Relaxed structures from a DFT study of interstitial O near the interface of SiO2 on the polar faces of 4H-SiC

They can include metastable forms and reference structures, such as a clean host or a free molecule. Learned potentials proposed many of the starting structures, and made any amorphous part.

A periodic cell (C91H8O64Si120), relaxed in r2SCAN:
283
Lattice="11.0972 0 0 -0.4268 11.089 0 -0.8096 0.6209 25.9901" pbc="T T T"
C 4.066 4.626 0.511
C 3.175 7.617 0.628
C 7.964 1.031 0.735
C 4.934 1.627 0.652
C 0.976 5.293 0.725
C 6.161 6.854 0.7
C 8.278 9.017 0.703
C 10.853 0.105 0.752
C 1.89 2.374 0.754
C 10.019 3.04 0.777
C 7.036 3.881 0.774
C 9.187 6.058 0.812
C 0.187 8.281 0.798
C 5.306 9.808 0.782
C 2.322 10.552 0.755
Si 3.628 2.89 1.235
Si 2.757 5.845 1.17
Si 6.599 2.167 1.346
Si 5.742 5.122 1.295
Si 4.88 8.077 1.332
Si 1.899 8.81 1.339
Si 7.036 10.312 1.268
Si 1.462 0.653 1.372
Si 0.609 3.57 1.379
Si 8.742 4.308 1.384
Si -0.222 6.578 1.431
Si 7.856 7.312 1.352
Si 9.986 9.493 1.371
Si 4.036 11.034 1.362
Si 9.637 1.356 1.489
C 2.752 5.837 3.124
C 6.597 2.145 3.233
C 3.621 2.892 3.162
C 5.731 5.105 3.194
C 7.878 7.312 3.233
C 4.88 8.066 3.215
C 1.907 8.799 3.228
C 7.036 10.305 3.189
C 4.036 11.03 3.24
C 1.47 0.662 3.254
C 9.604 1.382 3.325
C 0.621 3.603 3.258
C 8.738 4.35 3.258
C -0.219 6.566 3.285
C 10.002 9.516 3.253
Si 5.311 3.381 3.84
Si 2.342 4.121 3.819
Si 4.45 6.335 3.822
Si 1.498 7.067 3.849
Si 6.593 8.565 3.835
Si 6.173 0.423 3.858
Si 3.185 1.173 3.853
Si 0.212 1.89 3.916
Si 8.301 2.627 3.886
Si 10.447 4.839 3.888
Si 7.44 5.588 3.852
Si 9.584 7.799 3.885
Si 3.608 9.301 3.863
Si 0.62 10.021 3.876
Si 8.728 10.745 3.894
C 5.313 3.378 5.742
C 2.343 4.123 5.732
C 7.442 5.593 5.744
C 4.454 6.34 5.727
C 1.493 7.071 5.746
C 6.59 8.562 5.735
C 6.17 0.414 5.751
C 3.184 1.17 5.757
C 0.201 1.895 5.791
C 8.298 2.629 5.767
C 10.443 4.847 5.767
C 9.585 7.805 5.768
C 3.607 9.3 5.758
C 0.622 10.027 5.772
C 8.725 10.752 5.776
Si 1.482 0.667 6.401
Si 9.58 1.393 6.384
Si 6.586 2.136 6.375
Si 3.612 2.891 6.384
Si 0.64 3.627 6.38
Si 8.728 4.359 6.372
Si 5.729 5.109 6.36
Si 2.762 5.842 6.382
Si -0.216 6.576 6.372
Si 7.865 7.325 6.362
Si 4.884 8.064 6.371
Si 1.907 8.796 6.389
Si 10.011 9.529 6.398
Si 7.016 10.275 6.394
Si 4.037 11.024 6.388
C 8.73 4.361 8.249
C 5.725 5.115 8.244
C -0.214 6.584 8.249
C 7.861 7.335 8.239
C 1.478 0.672 8.291
C 9.577 1.394 8.257
C 6.58 2.129 8.258
C 3.612 2.888 8.284
C 0.644 3.631 8.259
C 2.757 5.844 8.282
C 4.885 8.065 8.267
C 1.905 8.798 8.28
C 10.01 9.537 8.283
C 7.013 10.281 8.286
C 4.033 11.022 8.285
Si 6.991 3.861 8.838
Si 9.161 6.119 8.832
Si 7.873 0.921 8.914
Si 4.881 1.654 8.938
Si 1.908 2.404 8.925
Si 10.038 3.11 8.851
Si 4.031 4.611 8.919
Si 1.05 5.35 8.916
Si 6.163 6.835 8.893
Si 3.187 7.568 8.921
Si 0.197 8.303 8.907
Si 8.295 9.048 8.906
Si 5.307 9.786 8.922
Si 2.329 10.524 8.917
Si -0.665 11.268 8.909
C 10.049 3.103 10.711
C 6.981 3.855 10.688
C 9.158 6.129 10.681
C 7.875 0.928 10.822
C 1.903 2.414 10.832
C 4.033 4.615 10.827
C 1.046 5.351 10.829
C 6.163 6.837 10.793
C 3.189 7.572 10.829
C 0.191 8.3 10.8
C 8.293 9.051 10.803
C 5.305 9.788 10.826
C 2.322 10.527 10.805
C -0.671 11.278 10.801
C 4.876 1.654 10.866
Si 8.729 4.363 11.103
Si 1.469 0.679 11.413
Si 9.585 1.435 11.449
Si 6.602 2.17 11.448
Si 5.767 5.098 11.395
Si -0.265 6.57 11.414
Si 7.878 7.307 11.404
Si 1.894 8.804 11.431
Si 10.011 9.547 11.405
Si 7.015 10.286 11.44
Si 3.597 2.906 11.501
Si 0.6 3.628 11.463
Si 2.76 5.849 11.465
Si 4.897 8.067 11.473
Si 4.016 11 11.48
C 8.734 4.351 12.826
C 1.473 0.682 13.27
C 5.809 5.087 13.274
C -0.298 6.546 13.323
C 7.894 7.282 13.308
C 1.873 8.802 13.309
C 10.011 9.567 13.277
C 7.013 10.291 13.326
C 9.582 1.468 13.42
C 6.614 2.184 13.377
C 0.562 3.635 13.419
C 2.778 5.864 13.373
C 4.913 8.063 13.421
C 4.011 10.982 13.4
C 3.579 2.925 13.461
Si 7.628 5.443 13.807
Si 8.348 2.888 13.877
Si 10.185 4.798 13.865
Si 4.55 6.305 13.935
Si 1.413 7.078 13.912
Si 9.585 7.832 13.885
Si 0.613 10.053 13.899
Si 8.722 10.8 13.914
Si 6.158 0.439 13.955
Si 3.161 1.153 13.961
Si 0.223 1.881 13.993
Si 5.342 3.417 13.962
Si 6.654 8.543 13.979
Si 2.246 4.198 14.055
Si 3.549 9.219 14.056
C 8.699 4.402 15.149
H 1.253 7.152 15.358
O 9.514 7.998 15.522
O 0.674 10.222 15.548
O 8.725 10.581 15.546
O 6.018 0.464 15.568
O 2.965 1.036 15.595
O 5.501 3.622 15.594
O 4.791 6.167 15.564
O 6.975 8.619 15.614
O 0.431 1.663 15.655
O 2.014 4.465 15.678
O 3.324 8.94 15.683
Si 8.468 9.086 16.145
Si 1.542 0.556 16.229
H 8.672 4.431 16.233
Si 5.194 4.913 16.524
H 10.37 1.582 16.995
Si 6.157 0.732 17.135
Si 2.405 5.124 17.118
O 2.394 6.742 17.104
Si 3.045 8.231 17.138
O 7.515 1.575 17.358
O 3.899 4.592 17.437
O 6.325 5.255 17.619
O 4.909 1.588 17.718
O 8.711 9.176 17.716
O 1.688 0.434 17.829
O 4.492 8.097 17.84
O 5.878 10.379 17.847
O 10.103 1.341 17.896
O 2.077 9.113 18.101
O 9.14 4.367 18.238
O 1.522 4.565 18.349
Si 8.672 1.737 18.456
Si 5.5 9.038 18.662
O 9.159 6.875 18.919
O 6.78 8.131 19.036
Si 8.385 8.288 19.02
Si 1.493 10.362 18.961
O 8.636 3.265 19.081
Si 4.607 2.275 19.163
Si 5.986 5.075 19.232
O 3.035 2.615 19.334
O 5.547 3.536 19.48
Si 8.878 5.403 19.515
Si 1.891 3.696 19.68
H 4.939 5.978 19.701
O 0.08 10.099 19.702
O 8.309 0.958 19.823
O 7.352 5.378 20.041
O 4.81 9.509 20.03
O 5.055 1.151 20.233
O 0.508 3.014 20.197
O 2.527 10.729 20.174
O 8.874 9.032 20.353
O 9.891 5.017 20.7
Si 4.082 10.789 20.672
O 2.443 4.633 20.911
Si -0.95 9.843 20.925
Si -0.541 3.653 21.278
Si 8.746 1.139 21.379
O 9.523 11.162 21.631
O 9.409 2.592 21.663
O 1.071 6.674 21.772
O -0.199 8.985 22.063
Si 1.651 5.219 22.203
O 4.534 10.72 22.225
O 7.397 0.928 22.269
O 0.406 4.19 22.513
Si 0.211 7.61 22.768
Si 5.646 11.531 23.094
O 9.969 6.788 23.207
O 2.521 5.493 23.539
O 5.249 1.576 23.864
O 8.834 4.452 24.1
O 1.147 7.9 24.063
O 4.114 3.692 24.23
O 9.76 2.015 24.288
O 5.082 5.979 24.315
O 3.942 8.174 24.269
O 6.685 8.229 24.281
O 2.392 10.103 24.331
O 8.713 10.354 24.34
O 6.158 10.63 24.319
O 0.008 11.225 24.335
O 2.636 1.569 24.364
Si 9.593 5.867 24.474
Si 3.682 5.166 24.62
Si 4.082 2.199 24.761
Si 5.325 7.502 24.822
Si 2.448 8.55 24.77
Si 7.32 9.652 24.843
Si 1.508 11.309 24.903
Si 9.636 11.614 24.875
Si 8.806 3.109 25.038
O 7.458 2.124 25.326
O -0.09 5.653 25.286
O 8.554 6.758 25.354
H 1.001 3.009 25.649
H 6.257 4.49 25.67
H -0.642 8.855 25.693
H 4.462 10.439 25.679

A periodic cell (C91H8O64Si120), relaxed in r2SCAN:
283
Lattice="11.0972 0 0 -0.4268 11.089 0 -0.8096 0.6209 25.9901" pbc="T T T"
C 4.061 4.644 0.497
C 4.933 1.643 0.641
C 3.175 7.634 0.628
C 10.851 0.121 0.747
C 7.963 1.05 0.727
C 0.975 5.31 0.721
C 6.16 6.87 0.695
C 8.28 9.033 0.696
C 1.888 2.389 0.751
C 10.019 3.056 0.774
C 7.034 3.896 0.768
C 9.188 6.076 0.804
C 0.187 8.296 0.797
C 5.306 9.822 0.777
C 2.32 10.567 0.753
Si 3.627 2.906 1.227
Si 2.756 5.861 1.166
Si 6.598 2.182 1.34
Si 5.739 5.136 1.286
Si 7.857 7.327 1.345
Si 4.881 8.092 1.33
Si 1.898 8.825 1.339
Si 7.036 10.328 1.261
Si 1.46 0.668 1.369
Si 0.608 3.586 1.375
Si 8.741 4.324 1.376
Si -0.222 6.592 1.429
Si 9.986 9.507 1.367
Si 4.036 11.049 1.355
Si 9.635 1.372 1.484
C 2.752 5.847 3.121
C 6.595 2.155 3.228
C 3.62 2.903 3.156
C 5.729 5.115 3.188
C 7.877 7.323 3.228
C 4.88 8.076 3.213
C 1.906 8.809 3.228
C 7.035 10.316 3.184
C 4.036 11.04 3.235
C 1.468 0.672 3.252
C 9.603 1.392 3.321
C 0.62 3.613 3.255
C 8.737 4.361 3.252
C -0.22 6.576 3.283
C 10.001 9.526 3.251
Si 3.185 1.182 3.85
Si 5.31 3.39 3.836
Si 2.341 4.129 3.816
Si 7.439 5.597 3.847
Si 4.449 6.344 3.819
Si 1.498 7.076 3.847
Si 6.593 8.575 3.832
Si 6.172 0.432 3.855
Si 0.21 1.899 3.913
Si 8.299 2.636 3.881
Si 10.446 4.847 3.885
Si 9.583 7.808 3.882
Si 3.607 9.31 3.861
Si 0.619 10.03 3.874
Si 8.727 10.755 3.891
C 6.169 0.418 5.749
C 5.312 3.382 5.739
C 2.342 4.126 5.73
C 7.441 5.596 5.741
C 4.453 6.344 5.725
C 1.492 7.074 5.744
C 6.589 8.566 5.733
C 3.183 1.174 5.755
C 0.2 1.898 5.789
C 8.296 2.633 5.764
C 10.441 4.851 5.765
C 9.584 7.809 5.766
C 3.607 9.305 5.756
C 0.62 10.031 5.77
C 8.723 10.756 5.774
Si 1.48 0.669 6.4
Si 9.578 1.396 6.383
Si 6.585 2.139 6.375
Si 3.611 2.893 6.383
Si 0.638 3.629 6.378
Si 8.726 4.362 6.37
Si 5.728 5.112 6.358
Si 2.761 5.845 6.38
Si -0.218 6.579 6.369
Si 7.863 7.328 6.361
Si 4.883 8.068 6.369
Si 1.906 8.799 6.387
Si 10.009 9.533 6.396
Si 7.014 10.279 6.393
Si 4.036 11.027 6.388
C 8.728 4.357 8.248
C 5.724 5.112 8.244
C -0.216 6.582 8.247
C 7.859 7.332 8.238
C 1.476 0.67 8.291
C 9.574 1.392 8.257
C 6.579 2.127 8.259
C 3.611 2.885 8.285
C 0.641 3.628 8.258
C 2.756 5.842 8.28
C 4.884 8.064 8.267
C 1.904 8.797 8.28
C 10.009 9.535 8.282
C 7.011 10.28 8.287
C 4.032 11.02 8.286
Si 6.989 3.858 8.841
Si 9.159 6.114 8.83
Si 7.871 0.917 8.917
Si 4.88 1.651 8.94
Si 1.906 2.4 8.925
Si 10.036 3.107 8.852
Si 4.031 4.608 8.919
Si 1.05 5.346 8.912
Si 6.16 6.831 8.892
Si 3.185 7.565 8.92
Si 0.195 8.301 8.904
Si 8.293 9.045 8.905
Si 5.306 9.783 8.924
Si 2.328 10.522 8.918
Si -0.667 11.266 8.909
C 10.045 3.093 10.715
C 6.979 3.846 10.693
C 9.156 6.117 10.68
C 7.873 0.92 10.829
C 1.902 2.406 10.833
C 4.033 4.606 10.828
C 1.046 5.34 10.824
C 6.16 6.827 10.793
C 3.187 7.565 10.829
C 0.189 8.293 10.796
C 8.291 9.042 10.802
C 5.304 9.78 10.832
C 2.321 10.521 10.808
C -0.673 11.272 10.803
C 4.875 1.646 10.871
Si 8.726 4.352 11.111
Si 1.467 0.672 11.417
Si 5.765 5.089 11.4
Si -0.263 6.558 11.404
Si 7.876 7.296 11.397
Si 1.891 8.796 11.429
Si 10.008 9.541 11.404
Si 7.015 10.276 11.448
Si 9.582 1.423 11.459
Si 6.6 2.16 11.457
Si 3.595 2.897 11.503
Si 0.598 3.618 11.462
Si 2.758 5.84 11.463
Si 4.894 8.057 11.476
Si 4.015 10.992 11.487
C 8.73 4.334 12.836
C 1.47 0.671 13.275
C 5.806 5.074 13.283
C -0.294 6.528 13.306
C 7.893 7.266 13.295
C 1.869 8.79 13.307
C 10.009 9.555 13.274
C 7.014 10.274 13.338
C 9.578 1.448 13.441
C 6.611 2.169 13.391
C 0.557 3.619 13.418
C 2.774 5.851 13.37
C 4.909 8.048 13.427
C 4.01 10.97 13.412
C 3.574 2.913 13.464
Si 7.628 5.432 13.813
Si 8.347 2.873 13.893
Si 10.187 4.786 13.864
Si 4.543 6.289 13.941
Si 1.411 7.065 13.907
Si 9.59 7.811 13.856
Si 0.61 10.04 13.9
Si 8.722 10.774 13.939
Si 6.16 0.419 13.973
Si 3.157 1.14 13.97
Si 0.221 1.867 14.006
Si 5.336 3.402 13.969
Si 6.655 8.521 13.976
Si 2.239 4.185 14.051
Si 3.542 9.205 14.06
C 8.71 4.398 15.162
H 1.246 7.134 15.353
O 9.538 7.95 15.487
O 0.666 10.209 15.549
O 6.046 0.42 15.589
O 2.957 1.021 15.603
O 5.482 3.6 15.604
O 4.768 6.144 15.573
O 6.987 8.561 15.611
O 8.73 10.522 15.576
O 0.43 1.652 15.669
O 1.987 4.455 15.67
O 3.295 8.919 15.681
Si 8.487 9.011 16.138
Si 1.535 0.539 16.239
H 8.69 4.435 16.247
Si 5.159 4.887 16.534
H 10.382 1.621 17.073
Si 2.372 5.098 17.117
O 2.382 6.715 17.117
Si 3.01 8.217 17.14
Si 6.181 0.697 17.16
O 7.433 1.685 17.38
O 3.86 4.554 17.437
O 6.267 5.231 17.649
O 4.852 1.439 17.74
O 8.748 8.926 17.711
O 4.458 8.133 17.838
O 1.245 11.497 17.842
O 10.016 1.353 17.928
O 6.005 10.34 17.857
O 2.002 9.07 18.089
O 1.48 4.513 18.335
Si 8.637 2.01 18.405
O 8.877 6.305 18.359
O 8.789 3.627 18.493
Si 5.55 8.996 18.642
Si 8.346 7.782 18.771
O 6.753 7.959 18.951
Si 1.471 10.326 18.972
Si 4.561 2.183 19.157
Si 5.923 4.991 19.255
Si 8.753 5.002 19.334
O 3.004 2.579 19.351
O 5.506 3.444 19.425
Si 1.878 3.681 19.685
O 0.059 10.118 19.741
O 8.245 1.344 19.828
H 4.903 5.895 19.773
O 4.904 9.48 20.03
O 7.316 5.165 20.067
O 9.136 7.942 20.204
O 2.555 10.625 20.165
O 5.021 1.109 20.264
O 0.529 2.979 20.26
O 9.929 4.989 20.438
O 8.71 9.29 20.622
Si 4.11 10.719 20.677
O 2.416 4.69 20.869
Si -0.943 9.997 21.004
Si -0.531 3.735 21.251
Si 8.711 1.323 21.37
O 9.535 11.38 21.575
O 9.356 2.777 21.701
O 1.085 6.796 21.745
O -0.206 9.117 22.139
Si 1.652 5.328 22.157
O 4.571 10.673 22.231
O 7.389 0.999 22.266
O 0.368 4.35 22.47
Si 0.201 7.695 22.763
Si 5.649 11.551 23.084
O 9.98 6.834 23.196
O 2.538 5.548 23.495
O 5.219 1.586 23.834
O 8.838 4.489 24.105
O 1.139 7.933 24.07
O 4.091 3.714 24.213
O 9.755 2.039 24.282
O 5.085 5.998 24.307
O 3.938 8.19 24.267
O 6.676 8.258 24.273
O 2.396 10.128 24.331
O 8.72 10.372 24.328
O 6.178 10.676 24.322
O 0.006 11.251 24.33
O 2.62 1.594 24.363
Si 9.604 5.906 24.462
Si 3.676 5.194 24.598
Si 4.071 2.22 24.748
Si 5.324 7.522 24.817
Si 2.447 8.574 24.771
Si 7.325 9.675 24.834
Si 1.504 11.328 24.902
Si 9.633 11.636 24.869
Si 8.804 3.138 25.032
O 7.451 2.155 25.318
O -0.085 5.676 25.28
O 8.567 6.797 25.347
H 0.997 3.021 25.646
H 6.253 4.504 25.664
H -0.64 8.869 25.693
H 4.463 10.452 25.674

A periodic cell (C91H8O64Si120, charge +2), relaxed in r2SCAN:
283
Lattice="11.0972 0 0 -0.4268 11.089 0 -0.8096 0.6209 25.9901" pbc="T T T"
C 4.071 4.628 0.496
C 4.941 1.629 0.634
C 3.181 7.617 0.608
C 10.863 0.103 0.739
C 7.975 1.033 0.713
C 1.898 2.376 0.741
C 0.977 5.287 0.698
C 6.172 6.855 0.686
C 8.291 9.018 0.69
C 2.331 10.553 0.74
C 10.026 3.036 0.764
C 7.041 3.878 0.76
C 9.202 6.051 0.78
C 0.198 8.282 0.785
C 5.313 9.809 0.766
Si 3.635 2.895 1.22
Si 2.766 5.854 1.156
Si 6.599 2.167 1.331
Si 5.746 5.125 1.28
Si 7.86 7.323 1.339
Si 4.886 8.08 1.315
Si 1.911 8.816 1.325
Si 7.04 10.315 1.251
Si 4.042 11.039 1.345
Si 1.469 0.654 1.358
Si 0.61 3.567 1.369
Si 8.746 4.303 1.369
Si -0.213 6.591 1.425
Si 9.992 9.497 1.36
Si 9.645 1.354 1.479
C 2.759 5.835 3.112
C 1.48 0.661 3.243
C 6.607 2.14 3.22
C 3.63 2.89 3.151
C 0.629 3.601 3.248
C 8.747 4.348 3.244
C 5.739 5.102 3.182
C 7.89 7.308 3.22
C 4.889 8.063 3.202
C 1.917 8.798 3.217
C 10.014 9.514 3.244
C 7.046 10.303 3.176
C 4.046 11.028 3.227
C 9.614 1.379 3.316
C -0.21 6.563 3.272
Si 6.179 0.421 3.849
Si 3.193 1.172 3.844
Si 5.317 3.38 3.83
Si 2.35 4.12 3.81
Si 7.446 5.586 3.843
Si 4.457 6.335 3.812
Si 1.509 7.07 3.842
Si 6.599 8.566 3.824
Si 0.22 1.888 3.908
Si 8.308 2.625 3.876
Si 10.453 4.836 3.879
Si 9.591 7.802 3.879
Si 3.616 9.302 3.854
Si 0.63 10.022 3.868
Si 8.735 10.745 3.886
C 6.181 0.408 5.743
C 3.195 1.165 5.748
C 5.323 3.372 5.731
C 2.353 4.118 5.724
C 7.452 5.588 5.735
C 4.463 6.335 5.717
C 1.504 7.066 5.737
C 6.6 8.557 5.723
C 3.618 9.296 5.749
C 0.212 1.89 5.784
C 8.307 2.624 5.758
C 10.453 4.842 5.758
C 9.596 7.8 5.76
C 0.633 10.022 5.764
C 8.735 10.747 5.768
Si 1.494 0.66 6.397
Si 9.592 1.388 6.379
Si 6.597 2.128 6.37
Si 3.624 2.883 6.38
Si 0.651 3.62 6.375
Si 8.739 4.353 6.366
Si 5.741 5.101 6.354
Si 2.773 5.834 6.377
Si -0.204 6.569 6.367
Si 7.877 7.318 6.357
Si 4.896 8.057 6.365
Si 1.919 8.789 6.384
Si 10.024 9.524 6.393
Si 7.028 10.269 6.389
Si 4.048 11.017 6.383
C 8.739 4.355 8.243
C 5.734 5.108 8.238
C -0.204 6.578 8.244
C 7.87 7.328 8.232
C 1.488 0.666 8.286
C 9.586 1.388 8.253
C 6.589 2.122 8.253
C 3.622 2.882 8.279
C 0.653 3.626 8.256
C 2.767 5.838 8.276
C 4.894 8.059 8.26
C 1.916 8.792 8.275
C 10.021 9.531 8.277
C 7.023 10.275 8.28
C 4.043 11.016 8.28
Si 7.002 3.851 8.838
Si 9.174 6.11 8.831
Si 7.885 0.912 8.915
Si 4.892 1.644 8.94
Si 1.92 2.395 8.927
Si 10.05 3.103 8.854
Si 4.044 4.602 8.92
Si 1.063 5.341 8.918
Si 6.175 6.825 8.892
Si 3.199 7.559 8.921
Si 0.21 8.294 8.906
Si 8.308 9.039 8.905
Si 5.318 9.776 8.921
Si 2.342 10.515 8.918
Si -0.652 11.26 8.91
C 10.06 3.096 10.715
C 6.989 3.847 10.687
C 9.168 6.121 10.678
C 7.886 0.922 10.82
C 1.912 2.408 10.83
C 4.043 4.607 10.824
C 1.056 5.343 10.827
C 6.172 6.829 10.788
C 3.199 7.564 10.826
C 0.201 8.292 10.795
C 8.303 9.042 10.796
C 5.314 9.78 10.821
C 2.332 10.52 10.804
C -0.662 11.273 10.797
C 4.885 1.646 10.866
Si 8.73 4.362 11.114
Si 1.475 0.676 11.421
Si 5.773 5.095 11.402
Si -0.258 6.564 11.422
Si 7.884 7.302 11.408
Si 1.9 8.799 11.439
Si 10.017 9.543 11.409
Si 7.021 10.28 11.442
Si 9.591 1.43 11.461
Si 6.609 2.164 11.459
Si 3.604 2.901 11.511
Si 0.608 3.625 11.477
Si 2.766 5.843 11.474
Si 4.903 8.062 11.48
Si 4.024 10.994 11.491
C 8.752 4.333 12.836
C 1.485 0.673 13.271
C 5.824 5.074 13.276
C -0.286 6.535 13.324
C 7.907 7.268 13.303
C 1.883 8.79 13.31
C 10.024 9.558 13.272
C 7.025 10.278 13.317
C 9.595 1.456 13.421
C 6.626 2.171 13.384
C 0.575 3.624 13.425
C 2.789 5.853 13.374
C 4.924 8.051 13.416
C 4.024 10.968 13.406
C 3.59 2.915 13.459
Si 7.639 5.435 13.824
Si 8.357 2.877 13.897
Si 10.197 4.792 13.881
Si 4.558 6.295 13.945
Si 1.423 7.069 13.926
Si 9.594 7.826 13.89
Si 0.622 10.046 13.91
Si 8.73 10.789 13.918
Si 6.171 0.424 13.972
Si 3.171 1.144 13.973
Si 0.234 1.871 14.015
Si 5.348 3.407 13.974
Si 6.662 8.533 13.98
Si 2.256 4.191 14.075
Si 3.555 9.205 14.074
C 8.714 4.396 15.164
H 1.263 7.136 15.372
O 9.522 7.996 15.516
O 8.726 10.57 15.539
O 6.057 0.424 15.578
O 2.978 1.025 15.598
O 5.496 3.612 15.598
O 4.796 6.155 15.565
O 6.979 8.602 15.605
O 0.686 10.216 15.551
O 0.45 1.655 15.665
O 2.025 4.453 15.69
O 3.324 8.904 15.685
Si 8.469 9.076 16.143
Si 1.559 0.546 16.247
H 8.688 4.426 16.25
Si 5.197 4.904 16.536
H 10.422 1.54 17.106
Si 2.404 5.097 17.148
O 2.388 6.716 17.126
Si 6.202 0.703 17.153
Si 3.046 8.205 17.157
O 7.503 1.623 17.361
O 3.909 4.588 17.453
O 6.35 5.246 17.599
O 4.912 1.508 17.719
O 8.705 9.17 17.704
O 1.706 0.429 17.84
O 4.504 8.078 17.836
O 10.063 1.231 17.949
O 5.949 10.342 17.853
O 2.083 9.103 18.101
O 9.31 6.061 18.183
Si 8.69 1.909 18.418
O 1.53 4.486 18.363
O 8.871 3.516 18.515
Si 5.529 9.002 18.657
O 6.806 8.067 19.017
Si 1.51 10.351 18.974
Si 8.386 8.366 19.054
Si 4.669 2.224 19.159
Si 6.069 5.021 19.219
O 9.432 7.107 19.227
Si 8.933 4.91 19.322
O 3.115 2.603 19.361
O 5.638 3.473 19.421
Si 1.953 3.653 19.708
O 0.097 10.101 19.714
O 8.271 1.246 19.834
H 5.06 5.923 19.763
O 7.487 5.234 19.966
O 4.85 9.474 20.031
O 5.113 1.112 20.239
O 2.563 10.705 20.174
O 0.644 2.884 20.296
O 8.794 9.195 20.357
O 10.039 4.864 20.486
Si 4.12 10.755 20.669
O 2.47 4.666 20.897
Si -0.966 9.916 20.918
Si -0.434 3.611 21.287
Si 8.747 1.234 21.373
O 9.537 11.263 21.592
O 9.437 2.664 21.712
O 1.087 6.729 21.746
O -0.267 9.02 22.066
Si 1.679 5.279 22.174
O 4.568 10.695 22.227
O 7.419 0.962 22.283
O 0.44 4.253 22.518
Si 0.197 7.645 22.732
Si 5.664 11.539 23.08
O 9.976 6.783 23.174
O 2.547 5.557 23.519
O 5.254 1.578 23.852
O 1.127 7.936 24.041
O 8.832 4.458 24.1
O 4.096 3.699 24.209
O 9.772 2.015 24.286
O 5.11 5.972 24.314
O 3.947 8.161 24.256
O 6.7 8.229 24.274
O 2.422 10.111 24.325
O 8.729 10.347 24.327
O 6.173 10.644 24.32
O 0.02 11.216 24.323
O 2.633 1.578 24.354
Si 9.602 5.87 24.436
Si 3.693 5.18 24.591
Si 4.083 2.204 24.733
Si 2.449 8.55 24.737
Si 5.336 7.502 24.799
Si 7.331 9.657 24.82
Si 1.52 11.308 24.881
Si 9.649 11.607 24.852
Si 8.813 3.107 25.02
O 7.463 2.123 25.318
O -0.088 5.681 25.278
O 8.581 6.77 25.346
H 1.008 3.011 25.635
H 6.262 4.486 25.655
H -0.629 8.853 25.68
H 4.472 10.439 25.663
